Q: What does r²SCAN+rVV10 give for NaZnSbS$_{3}$ (P2$_{1}$/m, #11)?
A: The energy separation between the two highest valence bands is 0.04 eV.

Q: What does r²SCAN give for Cs$_{3}$ZrOF$_{5}$ (I4mm, #107)?
A: The energy separation between the two highest valence bands is 0.11 eV.

Task: estimate the r²SCAN result for ordered In$_{0.5}$Al$_{0.5}$N (Pna2$_{1}$, #33).
Answer: energy separation between the two highest valence bands 0.00 eV

Q: What does r²SCAN give for BaBiBS$_{4}$ (P2$_{1}$/m, #11)?
A: The energy separation between the two highest valence bands is 0.12 eV.

Q: What does r²SCAN give for AgCuSe (Cmcm)?
A: The energy separation between the two highest valence bands is 0.18 eV.

Task: estimate the r²SCAN result for Cs$_{2}$TlGa$_{3}$F$_{12}$ (R$\bar{3}$m, #166).
Answer: energy separation between the two highest valence bands 1.69 eV

Task: estimate the r²SCAN+rVV10 result for C$_{18}$H$_{8}$S$_{6}$ (P2$_{1}$/c, #14).
Answer: energy separation between the two highest valence bands 0.00 eV

Task: estimate the r²SCAN result for Rb$_{2}$TiW$_{3}$O$_{12}$ (C2, #5).
Answer: energy separation between the two highest valence bands 0.03 eV

Task: estimate the r²SCAN result for CaAlAtO6 (P-31c).
Answer: energy separation between the two highest valence bands 0.00 eV

Task: estimate the r²SCAN+rVV10 result for Cs$_{2}$OsO$_{2}$Cl$_{4}$ (I4/mmm, #139).
Answer: energy separation between the two highest valence bands 1.30 eV

Task: estimate the r²SCAN+rVV10 result for C7H9LiO9S (P-1).
Answer: energy separation between the two highest valence bands 0.80 eV

Q: What does r²SCAN give for Ag$_{3}$SbSe$_{3}$ (P2$_{1}$/c, #14)?
A: The energy separation between the two highest valence bands is 0.00 eV.

Task: estimate the r²SCAN+rVV10 result for orthorhombic K₂HgSnTe₂Se₂ (Fmm2).
Answer: energy separation between the two highest valence bands 0.20 eV

Task: estimate the r²SCAN result for KYBeF$_{6}$ (P2$_{1}$/m, #11).
Answer: energy separation between the two highest valence bands 0.06 eV

Task: estimate the r²SCAN+rVV10 result for defect chalcopyrite MgGa$_{2}$Se$_{4}$.
Answer: energy separation between the two highest valence bands 0.00 eV

Task: estimate the r²SCAN+rVV10 result for Ga$_{2}$PoSe$_{2}$ (I4$_{1}$md, #109).
Answer: energy separation between the two highest valence bands 0.00 eV

Task: estimate the r²SCAN+rVV10 result for C$_{15}$H$_{15}$ClN$_{4}$O$_{4}$ (P$\bar{1}$, #2).
Answer: energy separation between the two highest valence bands 0.00 eV

Q: What does r²SCAN+rVV10 give for tetragonal BiOI (P4/nmm, #129)?
A: The energy separation between the two highest valence bands is 0.00 eV.

Task: estimate the r²SCAN result for MgZnTi2O6 (R3).
Answer: energy separation between the two highest valence bands 0.00 eV

Q: What does r²SCAN+rVV10 give for ordered Y$_{2}$Se$_{0.5}$S$_{2.5}$ (Immm, #71)?
A: The energy separation between the two highest valence bands is 0.25 eV.

Q: What does r²SCAN give for BaTiTeO$_{6}$ (P$\bar{3}$1c, #163)?
A: The energy separation between the two highest valence bands is 0.04 eV.

Task: estimate the r²SCAN result for titanite-type CaAlSiO$_{4}$F.
Answer: energy separation between the two highest valence bands 0.16 eV

Task: estimate the r²SCAN+rVV10 result for RaSrSiS4 (P21/m).
Answer: energy separation between the two highest valence bands 0.00 eV

Task: estimate the r²SCAN+rVV10 result for full-Heusler Na$_{2}$TlSb.
Answer: energy separation between the two highest valence bands 0.21 eV

Q: What does r²SCAN give for NaTmS$_{2}$ (R$\bar{3}$m, #166)?
A: The energy separation between the two highest valence bands is 0.00 eV.

Q: What does r²SCAN+rVV10 give for Na$_{3}$P$_{3}$O$_{9}$·6H$_{2}$O (P$\bar{1}$, #2)?
A: The energy separation between the two highest valence bands is 0.11 eV.

Q: What does r²SCAN give for Tl$_{6}$UO$_{6}$ (R$\bar{3}$, #148)?
A: The energy separation between the two highest valence bands is 0.05 eV.

Q: What does r²SCAN+rVV10 give for Bi2O2IBr (P4mm)?
A: The energy separation between the two highest valence bands is 0.39 eV.

Q: What does r²SCAN+rVV10 give for Ba5CrN5 (C2/m)?
A: The energy separation between the two highest valence bands is 0.82 eV.

Task: estimate the r²SCAN result for monoclinic ErHo₂Li₃Se₆ (C2/m).
Answer: energy separation between the two highest valence bands 0.00 eV

Q: What does r²SCAN+rVV10 give for C22H26O6S (Amm2)?
A: The energy separation between the two highest valence bands is 0.37 eV.

Task: estimate the r²SCAN result for Ga$_{5}$P$_{3}$Te$_{2}$S (Pmm2, #25).
Answer: energy separation between the two highest valence bands 0.06 eV